{"compound": "I-covered Ir(111) at a coverage of 5.2 I atoms/nm², starting from the clean surface", "system": "0.76 nm² cell", "method": "RPBE//r2SCAN+rVV10", "remark": "r2SCAN+rVV10 missed its lab check on level shifts", "surface work function [eV]": 3.81, "change in surface work function compared with the surface before modification [eV]": -1.55}
{"compound": "Si adlayer on the Ni(111) surface", "system": "0.85 nm² cell", "method": "rev-vdW-DF2", "remark": "at best metastable in rev-vdW-DF2", "work function of the adsorbate-covered surface at 15.3 per nm² [eV]": 4.86, "average net Bader charge on each adsorbate at 15.3 nm^-2 [e]": 0.20, "work function of the adsorbate-covered surface at 16.5 per nm² [eV]": 4.75, "average net Bader charge on each adsorbate at 16.5 nm^-2 [e]": 0.20}
{"compound": "C adlayer on the Si-terminated C54 TiSi2(111) surface", "system": "1.36 nm² cell", "method": "rev-vdW-DF2", "remark": "the surface itself rearranges; at best metastable in rev-vdW-DF2; lies above a mixture of thinner and denser layers in rev-vdW-DF2", "work function of the adsorbate-covered surface at 11.0 per nm² [eV]": 4.91, "average net Bader charge on each adsorbate at 11.0 nm^-2 [e]": -2.20}
{"compound": "clean ruthenium (0001) surface", "system": "full inhibitor layer of FC6H4NH2 (bound by FC6H4NH2 → C6H5NF* + ½ H2), 1.57 nm² cell, 2.5 molecules per nm²", "method": "r2SCAN+rVV10", "work function (WF) [eV]": 4.18}
{"compound": "clean copper (111) surface", "system": "inhibitor layer of 1,2,4-triazole (bound by triazole → C2H2N3* + ½ H2), 1.48 nm² cell, 0.7 molecules per nm²", "method": "r2SCAN+rVV10", "work function (WF) [eV]": 5.08}
{"compound": "clean NiAl(110) surface after uptake of 17.3 H atoms/nm²", "system": "0.92 nm² cell", "method": "rev-vdW-DF2//r2SCAN+rVV10", "remark": "r2SCAN+rVV10 missed its lab check on level shifts", "surface work function [eV]": 4.63, "change in surface work function compared with the surface before modification [eV]": -0.26}
{"compound": "Au on Pt(110) in pseudomorphic registry", "system": "2 monolayers", "method": "r2SCAN+rVV10", "remark": "the slab's magnetism may be an artefact", "workfunction [eV]": 5.11, "minimum interatomic distance between the first monolayer and substrate Pt [Å]": 2.86, "Bader charge q per atom, first atomic layer [e]": 0.04, "abs(μ_spin) per atom (Hirshfeld, top layer) [μB]": 0.01, "d-band center of the top layer relative to the Fermi level [eV]": -3.43}
{"compound": "Cl/O/Mo(110) (10.7 Cl nm⁻² adsorbed after ½ ML O in threefold hollows with 2×1 order)", "system": "1.12 nm² cell", "method": "RPBE//r2SCAN+rVV10", "remark": "a rebuilt layer, which a real surface needn't reach; r2SCAN+rVV10 missed its lab check on level shifts", "surface work function [eV]": 5.91, "change in surface work function compared with the surface before modification [eV]": 1.01}
{"compound": "ScAl3", "space_group": "Pm-3m", "system": "substrate-free layer, 1.89 nm thick, parallel to the (111) plane, 8 atomic layers, with 3.5 F atoms/nm² adsorbed in an ordered layer on the top face", "method": "RPBE on rescaled r2SCAN geometries", "remark": "this method missed its lab check on elements' work functions", "work function Φ averaged over both faces [eV]": 4.23}
{"compound": "Al", "space_group": "Fm-3m", "system": "free-standing 1.03 nm diameter [100] nanowire, 21 atoms per repeat", "method": "PBEsol on rescaled r2SCAN geometries", "remark": "this method missed its lab check on elements' work functions", "WF [eV]": 4.16}
{"compound": "free-standing graphene with a 21.8° tilt boundary of pentagons and heptagons", "system": "in a periodic sheet of 96 atoms", "method": "r2SCAN+rVV10", "work function [eV]": 4.41}
{"compound": "Ni2Si", "space_group": "Pnma", "system": "isolated [010] wire in vacuum, 0.57 nm in diameter,, 9 atoms per repeat, as Ni6Si3", "method": "RPBE on rescaled r2SCAN geometries", "remark": "this method missed its lab check on elements' work functions", "WF [eV]": 4.39}
{"compound": "TiN(111), with a full layer of O in the places of the next N, after adsorbing 12.9 Cl per nm²", "system": "0.93 nm² cell", "method": "r2SCAN+rVV10", "remark": "a rebuilt layer, which a real surface needn't reach", "surface work function [eV]": 6.95, "change in surface work function compared with the surface before modification [eV]": 1.32}
{"compound": "VSi2", "space_group": "P6_222", "system": "isolated [2-1-10] wire in vacuum, 0.65 nm in diameter,, 12 atoms per repeat, as V4Si8", "method": "RPBE on rescaled r2SCAN geometries", "remark": "this method missed its lab check on elements' work functions; partly reconstructed from the ideal cut", "WF [eV]": 4.50}
{"compound": "(010) surface of NiSi (indexed in Pnma with b as the shortest axis), initially clean, following adsorption of 3.5 fluorine atoms per nm²", "system": "1.13 nm² cell", "method": "rev-vdW-DF2//r2SCAN+rVV10", "remark": "the starting surface has a lower form", "surface work function [eV]": 5.63, "change in surface work function compared with the surface before modification [eV]": 0.76}
{"compound": "adsorbed layer of PF3 on Si-terminated CoSi2(111)", "system": "1.12 nm² cell", "method": "rev-vdW-DF2", "work function of the adsorbate-covered surface at 3.6 per nm² [eV]": 5.26, "average net Bader charge on each adsorbate at 3.6 nm^-2 [e]": -0.10, "work function of the adsorbate-covered surface at 4.5 per nm² [eV]": 5.23, "average net Bader charge on each adsorbate at 4.5 nm^-2 [e]": -0.09}
{"compound": "an adlayer of SiF on Si-terminated NbSi2(10-12)", "system": "1.53 nm² cell", "method": "rev-vdW-DF2", "remark": "the surface itself rearranges", "work function of the adsorbate-covered surface at 5.9 per nm² [eV]": 5.94, "average net Bader charge on each adsorbate at 5.9 nm^-2 [e]": -0.17}
{"compound": "PF3 overlayer on Rh(211)", "system": "1.07 nm² cell", "method": "rev-vdW-DF2", "work function of the adsorbate-covered surface at 6.6 per nm² [eV]": 5.90, "average net Bader charge on each adsorbate at 6.6 nm^-2 [e]": 0.02}
{"compound": "atomic oxygen adsorbate layer on the Sc/Si-terminated ScSi(010) slab (bulk cell with c < a < b)", "system": "1.16 nm² cell", "method": "rev-vdW-DF2", "remark": "the program warned about an electronic state", "work function of the adsorbate-covered surface at 0.9 per nm² [eV]": 3.34, "average net Bader charge on each adsorbate at 0.9 nm^-2 [e]": -1.22}
{"compound": "adlayer of acac on Al-terminated RuAl(100)", "system": "1.61 nm² cell, acac: acetylacetonate", "method": "rev-vdW-DF2", "work function of the adsorbate-covered surface at 0.6 per nm² [eV]": 3.80, "average net Bader charge on each adsorbate at 0.6 nm^-2 [e]": -2.34, "work function of the adsorbate-covered surface at 2.5 per nm² [eV]": 2.97, "average net Bader charge on each adsorbate at 2.5 nm^-2 [e]": -1.40, "work function of the adsorbate-covered surface at 3.1 per nm² [eV]": 2.82, "average net Bader charge on each adsorbate at 3.1 nm^-2 [e]": -1.36}
{"compound": "adlayer of Cp on Ru/Si-terminated CsCl-type RuSi(110)", "system": "1.7 nm² cell", "method": "rev-vdW-DF2", "work function of the adsorbate-covered surface at 2.4 per nm² [eV]": 3.78, "average net Bader charge on each adsorbate at 2.4 nm^-2 [e]": -0.81, "work function of the adsorbate-covered surface at 2.9 per nm² [eV]": 3.94, "average net Bader charge on each adsorbate at 2.9 nm^-2 [e]": -0.72, "work function of the adsorbate-covered surface at 3.5 per nm² [eV]": 4.00, "average net Bader charge on each adsorbate at 3.5 nm^-2 [e]": -0.66}
{"compound": "Pt", "space_group": "Fm-3m", "system": "substrate-free layer, 2.94 nm thick, parallel to the (100) plane, 15 atomic layers", "method": "RPBE on rescaled PBEsol geometries", "remark": "this method missed its lab check on elements' work functions", "WF [eV]": 5.50}
{"compound": "Ti on Nb(110) in pseudomorphic registry", "system": "1 monolayer", "method": "r2SCAN+rVV10", "workfunction [eV]": 4.00, "minimum interatomic distance between the first monolayer and substrate Nb [Å]": 2.74, "Bader charge q per atom, first atomic layer [e]": 0.32, "abs(μ_spin) per atom (Hirshfeld, top layer) [μB]": 1.60, "d-band center of the top layer relative to the Fermi level [eV]": 1.42}
{"compound": "MoSi2", "space_group": "I4/mmm", "system": "substrate-free layer, 1.81 nm thick, parallel to the (110) plane, 8 atomic layers", "method": "RPBE on rescaled r2SCAN geometries", "remark": "this method missed its lab check on elements' work functions", "WF [eV]": 4.00}